Computed values

PBEsol on HSE06 geometries run on alpha-gallium nitride, vacancy-Mn pair (Vac_Ga–Mn_Ga), charge 0, spin 5/2, about Cs symmetry, nucleus: Ga with 4 N at 1.93 to 1.95 Å, 3.21 Å from the atom with the most spin, mean of 2 alike (remark: may be spin-contaminated; not a gapped ground state in this method) finished: CQ(⁶⁹Ga) = 2.84 MHz, integrated spin magnetization in the atom's Voronoi volume = 0.016 electrons
DFT-HSE06 run on β-gallium oxide, Ca-Al pair (Ca_Ga–Al_Ga), charge 0, spin 1/2, on the Ga site with 6 O at a mean 2.00 Å and the Ga site with 6 O at a mean 2.00 Å, about C1 symmetry, nucleus: Ga with 4 O at 1.79 to 1.88 Å, 3.37 Å from the atom with the most spin finished: CQ(⁶⁹Ga) = 23.4 MHz, asymmetry of the EFG tensor = 0.33, integrated spin magnetization in the atom's Voronoi volume = -0.002 electrons, p-orbital spin population in the atom's PAW sphere = -0.001 electrons
PBEsol on HSE06 geometries run on IGZO (InGaZnO4) (P2/m), Li-Ga pair (Li_Zn–Ga_Zn), Ga and Zn ordered in rows, charge +1, spin 1/2, about C1 symmetry, nucleus: Ga with 5 O at 1.87 to 2.15 Å, part of the defect, 4.14 Å from the atom with the most spin finished: CQ(⁶⁹Ga) = 7.94 MHz, integrated spin magnetization in the atom's Voronoi volume = 0.000 electrons
DFT-HSE06 run on ordered Hf0.5Zr0.5O2 (Pc), H-Ga pair (H_i–Ga_Hf), polar orthorhombic phase, Hf and Zr in alternate (001) planes, charge +1, spin 1/2, about C1 symmetry, nucleus: Ga with 5 O at 1.92 to 2.01 Å and 1 H at 2.15 Å, part of the defect, 2.5 Å from the atom with the most spin (remark: a lower, rearranged state exists) finished: CQ(⁶⁹Ga) = 16.5 MHz, asymmetry of the EFG tensor = 0.69, integrated spin magnetization in the atom's Voronoi volume = -0.001 electrons, s-orbital spin population in the atom's PAW sphere = -0.002 electrons, p-orbital spin population in the atom's PAW sphere = -0.002 electrons, d-orbital spin population in the atom's PAW sphere = 0.002 electrons
r2SCAN on HSE06 geometries run on alpha-Al2O3 (R-3c), Ga on Al's site next to La on Al's site, charge -1, spin 1/2, about C1 symmetry, nucleus: Ga with 5 O at 1.98 to 2.26 Å, part of the defect and with the most spin (remark: this charge is never the stable one) finished: CQ(⁶⁹Ga) = -17.6 MHz, integrated spin magnetization in the atom's Voronoi volume = 0.444 electrons
DD-PBE0 on HSE06 geometries run on monoclinic zirconia (P21/c), Ga-Cl pair (Ga_Zr–Cl_O), charge +1, spin 1/2, on the O site with 3 Zr at a mean 2.09 Å, about C1 symmetry, nucleus: Ga with 4 O at 1.89 to 2.07 Å and 1 Cl at 2.34 Å, part of the defect, 2.57 Å from the atom with the most spin (remark: this charge is never the stable one) finished: CQ(⁶⁹Ga) = -15.5 MHz, integrated spin magnetization in the atom's Voronoi volume = 0.000 electrons
DFT-HSE06 run on alpha-quartz silica, Sn-Ga pair (Sn_Si–Ga_Si), charge 0, spin 1/2, about C1 symmetry, nucleus: Ga with 4 O at 1.75 to 1.98 Å, part of the defect, 1.98 Å from the atom with the most spin finished: CQ(⁶⁹Ga) = 66.0 MHz, asymmetry of the EFG tensor = 0.20, integrated spin magnetization in the atom's Voronoi volume = -0.009 electrons, s-orbital spin population in the atom's PAW sphere = -0.003 electrons, p-orbital spin population in the atom's PAW sphere = -0.009 electrons, d-orbital spin population in the atom's PAW sphere = -0.001 electrons